* NbPtMo₂S₈ [No. 187]: HSE06+D3(BJ) calculated VBM–CBM gap 0.00 eV
* SnCd₃STe₃ [No. 6]: DFT-HSE06 calculated VBM–CBM gap 0.00 eV
* CaLuRh₂ [No. 123]: HSE03+SOC calculated VBM–CBM gap 0.00 eV
* Ca₂ScAg₃ [No. 123]: mBEEF calculated VBM–CBM gap 0.00 eV
* HgPbSe₂ [No. 115]: N12-SX calculated VBM–CBM gap 0.76 eV
* Sb₂As₂TeSe₅ [No. 8]: mTASK calculated VBM–CBM gap 0.65 eV
* rock-salt ScSe [Fm-3m], +1% biaxial strain in the (001) plane: GW (G₀W₀@PBEsol) calculated VBM–CBM gap 0.00 eV
* Sr₅CaAg₄Zn₂ [No. 12]: DFT-r2SCAN calculated VBM–CBM gap 0.00 eV
* BaAu₂O₂ [No. 141]: DFT-HSE06 calculated VBM–CBM gap 2.46 eV
* CaAuLiGe₂ [No. 119]: DFT-PBEsol calculated VBM–CBM gap 0.00 eV
* rock-salt ZnO [No. 225], +0.75% isotropic strain within the (110) plane: DFT-r2SCAN (remark: doubtful: two programs disagree under PBEsol) calculated VBM–CBM gap 1.44 eV; vs experiment: unstrained ZnO (phase not stated): band gap = 3.37 eV (intrinsic ZnO)
* Y₂WN₄ [No. 70]: GW (G₀W₀@HSE06) calculated VBM–CBM gap 2.33 eV